Calculated properties

Calculations on ordered Ge<sub>0.25</sub>Si<sub>0.75</sub> [C2, monoclinic] with DFT-PBEsol yield a N(E) within ~0.4 eV of E<sub>F</sub> of 0.139 states/eV per atom.